We ran PBE on Al1 N6 Sc4 Y1 (space group No. 8) and found that its volume is 11.5 Å³/atom.
When Hf1 Se4 Sn1(0 0 1) (space group No. 88) (3.4 Å thin film) is calculated with PBE (remark: doubtful), the density of states within about 0.2 eV of the Fermi level is 0.787 states/eV per atom.
When a neutral F interstitial in cotunnite-type CaH2 (space group Pnma) (24-atom cell, Ca-rich) is calculated with SevenNet-0+D3(BJ) (machine-learned potential), the formation energy is -3.80 eV.
When Al_{Cd} (site 1 of 2) in Cd1 Te2 Zn1 (space group No. 156) (1 out of 8) is calculated with PBEsol, the lattice constant a is 4.440 Å, the lattice constant c is 14.52 Å, the mean distance from the doped site to its 4 nearest neighbours is 2.668 Å and the change in volume per atom is -0.141 %.
When As1 Li1 N4 Na1 P1(1 0 0) (space group No. 82) (12.4 Å thin film) is calculated with PBE (remark: doubtful: it includes the strain energy of another functional's geometry), the surface energy is 1.55 J/m2.
We ran r2SCAN on V_{Ba}× (site 1 of 2) in Ba3 O9 Ta1 Ti2 (space group No. 65) (30 atoms per supercell, pure elements as reference) (remark: doubtful: it includes the strain energy of another functional's geometry) and found that its formation energy is 3.91 eV.
We ran PBEsol on Hf1 N4 Zr3 (space group No. 221) and found that its bulk modulus is 276 GPa.
When TaRu2Al (space group P4/mmm) is calculated with PBE, the lattice constant a is 3.117 Å, the lattice constant c is 6.094 Å, the density is 11.50 g/cm³, the mean distance to the nearest neighbour is 2.671 Å and the shortest distance between two atoms is 2.662 Å.
We ran PET-OMAD-S (machine-learned potential) on Ge2 Pb1 Sn1 (space group No. 160) and found that its volume is 30.1 Å³/atom.
When a two-dimensional structure of Br3 F3 V2 is calculated with r2SCAN+rVV10, the net magnetic moment is 0.50 μB/atom.
When hcp technetium (space group No. 194) is calculated with rev-vdW-DF2, the density of states within about 0.2 eV of the Fermi level is 0.986 states/eV per atom and the mean Fermi velocity is 5.607 10⁵ m/s.
When a two-dimensional structure of tetradymite-type Sb₂SeTe₂ (1 monolayer) is calculated with MACE-MPA-0+D3(BJ) (machine-learned potential), the cleavage energy is 0.45 J/m2.
We ran r2SCAN+D3(BJ) on Te_{I} in bismuth selenoiodide (space group No. 62) (1 out of 8) and found that its computed widest gap near the Fermi level is 0.919 eV and its computed gap between filled and empty levels is 0.516 eV. Experiment gives undoped BiSeI (Pnma) an optical gap of 1.28 eV (optical absorption).
We ran r2SCAN on Zn_{Cu} in Cu2 Na1 (space group No. 227) (1 out of 16) and found that its density of states within about 0.4 eV of the Fermi level is 0.280 states/eV per atom.
We ran PBE on a neutral Zn-on-Pt antisite (12-fold site) in Pt5ZnP (space group P4/mmm) (28-atom cell) and found that its mean outward shift of the defect site's first shell of neighbours is -0.017 Å and its largest shift of a host atom is 0.069 Å.
When alpha-cristobalite silica(0 0 1) (8.7 Å thin film) is calculated with HSE06@PBE, the electron affinity is 4.02 eV. When SiO2 (amorphous) is measured, the electron affinity is 0.9 eV (300 K, approximate).
We ran PBEsol on N1 Ti1 W1 (space group No. 156) and found that its density of states within about 0.4 eV of the Fermi level is 0.422 states/eV per atom.
When B4 Ge1 (space group No. 8) is calculated with MACE-MPA-0 (machine-learned potential), the volume is 9.8 Å³/atom.
When B1 In1 N2 (space group No. 156) is calculated with GW (G0W0@PBE), the computed band gap is 1.34 eV.
We ran PBE on Ba substituting for K in K2NaCl3 (space group P-3m1) (1 in 8) (remark: doubtful: it includes the strain energy of another functional's geometry) and found that its substitution energy is 0.87 eV.
We ran PBE on Al1 Hf2 O2 Rb1 S4 (space group No. 65) (remark: doubtful: the cell and its end members may not have kept one structure) and found that its energy of mixing from RbAlHf2O6 and RbAlHf2S6 in the P4/mmm structure is -2.256 meV/atom.
We ran r2SCAN on the (010) surface of AlInGa4P4As2 (space group Cm) (5.9 Å film) (remark: doubtful: it includes the strain energy of another functional's geometry) and found that its surface energy is 0.90 J/m2.
When Hf1 Si4 Ti1 (space group No. 38) is calculated with MACE-MPA-0 (machine-learned potential) (remark: without LO-TO splitting), the highest zone-center phonon frequency is 408 cm-1.
When Hf_{Y} in Au1 Ge1 Y1 (space group No. 36) (1 out of 8) is calculated with PBE, the density of states within about 0.4 eV of the Fermi level is 0.283 states/eV per atom.
We ran MACE-MPA-0+D3(BJ) (machine-learned potential) on Mg3 O4 Zn1(0 1 0) (space group No. 12) (4.5 Å thin film) and found that its surface energy is 2.40 J/m2.
When orthorhombic zinc silicon nitride(0 1 0) (9.5 Å thin film) is calculated with HSE06, the computed smallest direct gap is 3.999 eV.
We ran PBEsol on F3 H1 Mg1 Zn1(1 1 0) (space group No. 63) (9.0 Å thin film) and found that its computed smallest direct gap is 5.183 eV.
When Bi_{Zr} in HZO (space group No. 65) (1 out of 4) is calculated with PBEsol, the lattice constant a is 6.879 Å, the lattice constant b is 6.878 Å, the lattice constant c is 3.255 Å, the mean distance from the doped site to its 6 nearest neighbours is 2.214 Å and the change in volume per atom is 2.409 %.
When a two-dimensional structure of S1 Se3 Zr2 (space group No. 8) (3L) is calculated with r2SCAN+D3(BJ) (remark: doubtful), the ionization energy is 6.00 eV.
When Bi1 Sb5 Se2 Te7 (space group No. 8) is calculated with SevenNet-l3i5+D3(BJ) (machine-learned potential), the formation energy is -0.18 eV/atom.
We ran r2SCAN+D3(BJ) on a sheet of BiSb3Se4Te2 (space group Pm) (1 layer) and found that its mean electron effective mass is 0.12 m_e.
We ran PBE on La1 O1 S1(1 1 0) (space group No. 64) (13.4 Å thin film) and found that its electron affinity is 1.70 eV.